Computed values

DFT (r2SCAN) run on TiTa2Nb3C3 (#146), neutral N_{i} center, 36-atom cell finished: maximum atomic displacement in the host lattice = 0.153 angstrom
DFT (r2SCAN) run on ScHfSn (#129), (100) slab, 10.5 Å film finished: ⟨dNN⟩ = 2.966 angstrom, slab thickness d between the centres of the outermost atoms = 8.541 angstrom, shortest interatomic distance = 2.905 angstrom
hybrid DFT (HSE06) run on CaPb2Br6, neutral Pb_{Br} center (next to 3 Pb) in a sheet, 27-atom cell finished: calculated largest eigenvalue gap in the neighborhood of the Fermi level = 1.597 eV, calculated electronic gap between occupied and empty levels = 1.270 eV, total spin moment ms of the cell = 1 Bohr magnetons, maximum local spin moment = 0.329 Bohr magnetons
HISS run on K2NaBi (#194), (10-10) slab, 9.8 Å film finished: calculated lowest direct bandgap = 0.301 eV
optB88-vdW run on ZrMnPt2 (#123), neutral C_{i} center, 32-atom cell finished: DOS within ~0.4 eV of EF = 0.622 states/eV per atom, spin polarisation in the vicinity of the Fermi level = -62.01 %, total spin moment ms of the cell = 21.51 Bohr magnetons, maximum local spin moment = 2.904 Bohr magnetons
DFT (PBEsol) run on KLaNb2O6 (#121), (100) slab, 11.3 Å film finished: work function φ = 2.95 eV
HSE12s run on Li3AlGa2O6 (#12), Ni_{Li} center (site 2 of 2), 1 in 12 finished: calculated electronic gap between occupied and empty levels = 2.479 eV, total spin moment ms of the cell = 1 Bohr magnetons, maximum local spin moment = 0.954 Bohr magnetons
DFT (PBEsol) run on Sc2As (#129), (001) slab, 7.4 Å film finished: E_surf = 1.19 J m⁻²
DFT (PBEsol) run on Sc4RhPd3 (P4/mmm), (110) surface, 4.5 Å film finished: E_surf = 1.36 J m⁻²
HISS run on VFe2Zn3 (#123) (remark: doubtful: the cell isn't fully relaxed) finished: calculated band-gap energy = 0.00 eV
mBEEF run on ordered ReS0.5Se0.5Te (#2), 2D form, 1 layer finished: electron affinity χ = 4.13 eV
DFT (r2SCAN) run on Ruddlesden–Popper Sr3Ti2O7 (#139), W_{Sr} center (12-fold site), 1 in 12 (remark: doubtful: the moment doesn't fit the electron count, so bands are partly filled on this k-mesh) finished: total spin moment ms of the cell = 3.556 Bohr magnetons, maximum local spin moment = 1.610 Bohr magnetons
DFT-LDA run on Ca4In2O (#141), (001) slab, 20.5 Å film (remark: doubtful: it includes the strain energy of another functional's geometry) finished: E_surf = 0.91 J m⁻²
r²SCAN-L run on IrCo5Ni (#107) finished: DOS within ~0.2 eV of EF = 1.159 states/eV per atom, spin polarisation in the vicinity of the Fermi level = -45.92 %, maximum local spin moment = 1.789 Bohr magnetons
DFT (PBEsol) run on γ′-Ni3Al, (311) slab, 6.4 Å film finished: E_surf = 2.65 J m⁻²
r²SCAN+D3(BJ)-ATM run on V5RuGa2 (P-4m2), neutral O interstitial, 32-atom cell finished: DOS within ~0.4 eV of EF = 0.807 states/eV per atom
DFT (PBEsol) run on TaRuCo2 (I4/mmm), (100) surface, 3.7 Å film finished: net spin moment = 0.23 μ_B/atom
DFT (PBEsol) run on CaLa2Ni4Ga2 (#12), (010) slab, 6.2 Å film finished: work function φ = 3.16 eV
DFT (r2SCAN) run on SrIr5Zn7 (C2), neutral Ir-on-Zn antisite (next to 4 Ir and 6 Zn), 26-atom cell finished: average displacement of first-nearest-neighbor atoms away from the defect site = -0.026 angstrom, maximum atomic displacement in the host lattice = 0.131 angstrom
hybrid DFT (HSE06) run on SnGeSi4 (P3m1), P substituting for Ge (next to 1 Ge and 3 Si), 1 in 6 finished: ΔE_sub = 0.82 eV
optPBE-vdW run on LaPdZnGe2 (#119), neutral La_{Pd} center, 25-atom cell, from the pure elements (remark: doubtful: it includes the strain energy of another functional's geometry) finished: formation energy = 3.35 eV
DFT (PBEsol) run on Ti4FeRu3Al8 (#215) finished: orientationally averaged effective hole mass (harmonic average) = 0.879 m0, mixing enthalpy with respect to F-43m TiRuAl2 and F-43m TiFeAl2 = 1.683 meV atom⁻¹
AM05 run on ZrCrAlC (P-6m2) finished: DOS within ~0.4 eV of EF = 0.638 states/eV per atom, spin polarisation in the vicinity of the Fermi level = 22.85 %, maximum local spin moment = 1.538 Bohr magnetons
r²SCAN+SOC run on LuPd4 (#87) (remark: doubtful: it includes the strain energy of another functional's geometry) finished: formation energy from the elements = -0.69 eV atom⁻¹
hybrid DFT (HSE06) run on SnSTe (#160), neutral Vac_{S} center (site 2 of 2), 24-atom cell, from the pure elements (remark: doubtful: it includes the strain energy of another functional's geometry) finished: formation energy = 1.07 eV
mBEEF run on LiLaGe2 (Pnma) finished: DOS within ~0.4 eV of EF = 0.255 states/eV per atom
SCAN+rVV10 run on SrMnP (#129), neutral Vac_{Sr} center, 24-atom cell finished: DOS within ~0.4 eV of EF = 0.519 states/eV per atom, spin polarisation in the vicinity of the Fermi level = -27.23 %, total spin moment ms of the cell = 15.03 Bohr magnetons, maximum local spin moment = 2.064 Bohr magnetons
DFT (r2SCAN) run on SrCa8Mg4 (#12), Ta_{Ca} center (14-fold site), 1 in 16 finished: ΔE_sub = 3.78 eV
r²SCAN+rVV10 run on CaGa4O7 (#15), Ru_{Ga} center (site 2 of 2), 1 in 16 finished: calculated electronic gap between occupied and empty levels = 0.882 eV
DFT (r2SCAN) run on RuRh2Pt6 (#12), (010) slab, 3.9 Å film finished: work function φ = 5.64 eV
DFT-LDA run on Zr3Se2 (I4/mmm) finished: DOS within ~0.4 eV of EF = 0.567 states/eV per atom
DFT (r2SCAN) run on Mo2RhNi (#47), (110) slab, 8.8 Å film finished: DOS within ~0.2 eV of EF = 0.942 states/eV per atom